First-principles data

At the BEEF-vdW level, the (010) surface of Mn$_5$Ga$_6$ (Immm, no. 71) (9.2 Å slab) shows a DOS within ~0.2 eV of E$_F$ of 0.686 states/eV per atom, a spin polarisation near the Fermi level of -31.56 % and a largest on-site spin moment of 3.794 μB.
At the HSE level, a (110)-oriented slab of WIr$_2$Ga (approximately 10 Å thick, with Sn on the outermost Ga sites) shows a DOS within ~0.2 eV of E$_F$ of 0.448 states/eV per atom.
According to r²SCAN+D3(BJ), TaNbW$_4$ (P-3m1, no. 164) has a DOS within ~0.2 eV of E$_F$ of 0.417 states/eV per atom.
At the OFR2 level, a (110) film of Ti3WIr2 (about 9 Å thick ({110} on the underlying cubic axes), with Rh for the outermost Ir) shows a DOS within ~0.2 eV of E$_F$ of 0.928 states/eV per atom.
At the r²SCAN level, the (001) surface of La$_3$GeS$_2$ (Immm, no. 71) (12.5 Å slab) shows a DOS within ~0.2 eV of E$_F$ of 0.346 states/eV per atom.
According to LDA, the (100) surface of CaPd$_2$Sn (Pna2$_1$, no. 33) (7.5 Å slab) has a DOS within ~0.2 eV of E$_F$ of 0.532 states/eV per atom.
At the HSE level, the (010) surface of NiCu$_4$Al$_2$ (Cm, no. 8) (8.9 Å slab) shows a DOS within ~0.2 eV of E$_F$ of 0.249 states/eV per atom.
According to vdW-DF-C09, the (100) surface of YRh3P (I4mm) (3.9 Å film) has a DOS within ~0.2 eV of E$_F$ of 0.571 states/eV per atom.
At the mBEEF level, the (11-20) surface of MgCu$_2$In (P6$_3$/mmc, no. 194) (10.9 Å slab) (remark: doubtful) shows a DOS within ~0.2 eV of E$_F$ of 0.400 states/eV per atom.
According to SCAN+rVV10, the (001) surface of TiGa (I4$_1$/amd, no. 141) (14.4 Å slab) has a DOS within ~0.2 eV of E$_F$ of 0.589 states/eV per atom.
According to GGA-PBEsol, the (100) surface of Ru$_2$O$_5$ (C2/m, no. 12) (7.7 Å slab) has a DOS within ~0.2 eV of E$_F$ of 0.595 states/eV per atom.
According to GGA-PBEsol, the (100) surface of Hf$_4$NiGe (I422, no. 97) (12.9 Å slab) has a DOS within ~0.2 eV of E$_F$ of 1.135 states/eV per atom.
According to HSE12s, the (10-10) surface of CaPtSn (P-62m, no. 189) (12.7 Å slab) has a DOS within ~0.2 eV of E$_F$ of 0.392 states/eV per atom.
According to HSE, the (11-20) surface of VWTaC$_3$ (P3m1, no. 156) (4.6 Å slab) has a DOS within ~0.2 eV of E$_F$ of 0.350 states/eV per atom.
According to HSE, the (010) surface of Sc$_5$As$_4$Se (Immm, no. 71) (5.4 Å slab) has a DOS within ~0.2 eV of E$_F$ of 0.302 states/eV per atom.
At the r²SCAN+D3(BJ)-ATM level, Ba$_2$PtGa (R3m, no. 160) shows a DOS within ~0.2 eV of E$_F$ of 1.043 states/eV per atom.
At the r²SCAN+SOC level, the (100) surface of SrPdAuSn$_2$ (P4/nmm, no. 129) (9.3 Å slab) shows a DOS within ~0.2 eV of E$_F$ of 0.524 states/eV per atom.
According to r²SCAN+D3(BJ), a two-dimensional crystal of niobium disulfide (R3m, no. 160) (4 ML) has a DOS within ~0.2 eV of E$_F$ of 0.654 states/eV per atom.
At the r²SCAN level, a (101) film of Ta3WMn2 (about 12 Å thick ({310} on the underlying cubic axes), with Cr for the outermost Mn) shows a DOS within ~0.2 eV of E$_F$ of 0.647 states/eV per atom, a spin polarisation near the Fermi level of 12.13 % and a largest on-site spin moment of 3.698 μB.
According to HSE, Zr2Zn3 (Cmcm) has a DOS within ~0.2 eV of E$_F$ of 0.633 states/eV per atom.
According to GGA-PBEsol, the (001) surface of PtCuZn$_3$ (C2/c, no. 15) (4.3 Å slab) (remark: doubtful) has a DOS within ~0.2 eV of E$_F$ of 0.383 states/eV per atom.
At the HSE level, the (100) surface of CaNiSi$_3$ (I4mm, no. 107) (8.1 Å slab) shows a DOS within ~0.2 eV of E$_F$ of 0.286 states/eV per atom.
At the rVV10 level, a two-dimensional crystal of VSnPtS$_6$ (Cm, no. 8) (2 ML) shows a DOS within ~0.2 eV of E$_F$ of 0.322 states/eV per atom, a spin polarisation near the Fermi level of 98.76 % and a largest on-site spin moment of 1.036 μB.
At the HSE level, Ir$_2$CoPt (P4mm, no. 99) shows a DOS within ~0.2 eV of E$_F$ of 0.544 states/eV per atom, a spin polarisation near the Fermi level of -16.46 % and a largest on-site spin moment of 2.294 μB.
At the HSE12s level, CrZn$_4$ (I4/m, no. 87) shows a DOS within ~0.2 eV of E$_F$ of 0.242 states/eV per atom, a spin polarisation near the Fermi level of -17.80 % and a largest on-site spin moment of 4.071 μB.
According to WC, D019 MoIr$_3$ has a DOS within ~0.2 eV of E$_F$ of 0.594 states/eV per atom.
According to LDA, the (100) surface of TaNi$_2$Al$_5$ (I4/mmm, no. 139) (9.8 Å slab) has a DOS within ~0.2 eV of E$_F$ of 0.369 states/eV per atom.
At the HSE level, the (10-10) surface of Rh$_2$Au$_3$Zn$_4$ (P-3m1, no. 164) (14.8 Å slab) shows a DOS within ~0.2 eV of E$_F$ of 0.255 states/eV per atom.
At the GGA-PBEsol level, the (10-10) surface of Y3NiAl3Ge2 (P-62m) (11.9 Å film) shows a DOS within ~0.2 eV of E$_F$ of 0.358 states/eV per atom.
According to HSE, the (110) surface of TiVZn4 (P4/mmm) (5.8 Å film) (remark: doubtful: the cells may be in different spin or electronic states, so their differences needn't come from the stated change) has a DOS within ~0.2 eV of E$_F$ of 0.517 states/eV per atom.
At the LDA level, the (100) surface of Sc5GeTe5 (C2/m) (12.1 Å film) shows a DOS within ~0.2 eV of E$_F$ of 0.436 states/eV per atom.
At the r²SCAN level, the (11-20) surface of Zr4InSiC2 (P-6m2) (6.6 Å film) shows a DOS within ~0.2 eV of E$_F$ of 0.614 states/eV per atom.